First-principles data

We ran HSE06+SOC on mobile holes (h⁺) in CsCu2Sc3Te6 (space group C2/m) and found that its Seebeck coefficient at 600 K and a carrier concentration of 1e+18 cm⁻³ is 357 μV K⁻¹, its Seebeck coefficient at 600 K and a carrier concentration of 1e+19 cm⁻³ is 249 μV K⁻¹ and its Seebeck coefficient at 600 K and a carrier concentration of 1e+20 cm⁻³ is 98 μV K⁻¹. When SeS (space group P1) (at 300 K) is calculated with r2SCAN+rVV10, the median group speed of heat-carrying modes in the direction of best heat conduction is 1.9 km s⁻¹ and the median phonon lifetime (heat-carrying modes, κ_max direction) is 4.4 ps. When La2Bi2Ti3O12 (space group Fmm2) is calculated with r2SCAN, the ΔE_hull is 0.0 meV/atom, the E_coh per atom is 6.18 eV/atom, the calculated density is 7.01 g/cm^3 and the formation energy E_f calculated with spin–orbit coupling (SOC) is -2.940 eV/atom. We ran HSE06+SOC on electrons in BaNbO3 (space group P63/mmc) and found that its maximum power factor per unit relaxation time (PF/τ) at 300 K is 8.3 ×10¹⁰ W/(m K² s), its maximum power factor per unit relaxation time (PF/τ) at 600 K is 22 ×10¹⁰ W/(m K² s) and its maximum power factor per unit relaxation time (PF/τ) at 900 K is 39 ×10¹⁰ W/(m K² s). We ran r2SCAN+SOC on tetragonal tungsten disilicide (space group I4/mmm) (remark: The undoped crystal's own electrons and holes change the coefficient by 10 μV/K or more up to 10²⁰ per cm³ at 300 K, up to 10²¹ at 600 K and up to 10²¹ at 900 K, and the second set's often at heavier doping and lower temperature too. Those values, of which some even have their sign reversed, hang on the overlap, and on giving electrons and holes the same relaxation time. HSE06 gives these bands no gap) and found that its intrinsic charge-carrier density (ni, 300 K) is 8.9e+20 cm⁻³, its intrinsic charge-carrier density (ni, 600 K) is 9.1e+20 cm⁻³ and its intrinsic charge-carrier density (ni, 900 K) is 9.4e+20 cm⁻³. When LaAuIn (space group P-62m) is calculated with r2SCAN, the root-mean-square displacement of La along one axis at 298 K is 0.092 Å, the root-mean-square displacement of Au along one axis at 298 K is 0.101 Å and the root-mean-square displacement of In along one axis at 298 K is 0.096 Å. We ran r2SCAN on AlB2-type magnesium diboride and found that its rms displacement of Mg along c at 298 K is 0.072 Å, its u_rms of Mg perpendicular to c at 298 K is 0.069 Å, its rms displacement of B along c at 298 K is 0.071 Å and its u_rms of B perpendicular to c at 298 K is 0.060 Å. When Ba3MgSb2O9 (space group P63/mmc) (at 300 K) is calculated with r2SCAN, the lattice thermal conductivity along the a axis within a single 100 nm grain is 2.5 W/m·K, the phonon thermal conductivity in the b direction inside one 100 nm grain is 2.5 W/m·K and the phonon thermal conductivity in the c direction inside one 100 nm grain is 2.7 W/m·K. When free carriers (electrons) in sulvanite-type copper tantalum sulfide is calculated with r2SCAN+SOC, the Seebeck coefficient at 900 K and a carrier concentration of 1e+18 cm⁻³ is -756 μV K⁻¹, the Seebeck coefficient at 900 K and a carrier concentration of 1e+19 cm⁻³ is -558 μV K⁻¹, the Seebeck coefficient at 900 K and a carrier concentration of 1e+20 cm⁻³ is -360 μV K⁻¹ and the Seebeck coefficient at 900 K and a carrier concentration of 1e+21 cm⁻³ is -164 μV K⁻¹. When free carriers (electrons) in Cu2CdGeTe2Se2 (space group C2) is calculated with HSE06+SOC, the highest power factor normalised by the relaxation time at 300 K with a Seebeck coefficient of magnitude no less than 100 microvolts per K is 1.9 ×10¹⁰ W/(m K² s). We ran r2SCAN+rVV10 on Mg3Ga2Se6 (space group R3) (T = 600 K) and found that its lattice thermal conductivity along the a axis within a single 100 nm grain is 1.4 W/m·K, its phonon thermal conductivity in the b direction inside one 100 nm grain is 1.4 W/m·K and its phonon thermal conductivity in the c direction inside one 100 nm grain is 1.5 W/m·K. We ran HSE06+SOC on mobile holes (h⁺) in AgBi4F13 (space group I-4) (remark: The holes are so heavy that they may hop rather than move in bands, which the calculation assumes) and found that its Seebeck coefficient at 600 K and a carrier concentration of 1e+18 cm⁻³ is 812 μV K⁻¹, its Seebeck coefficient at 600 K and a carrier concentration of 1e+19 cm⁻³ is 613 μV K⁻¹, its Seebeck coefficient at 600 K and a carrier concentration of 1e+20 cm⁻³ is 414 μV K⁻¹ and its Seebeck coefficient at 600 K and a carrier concentration of 1e+21 cm⁻³ is 211 μV K⁻¹.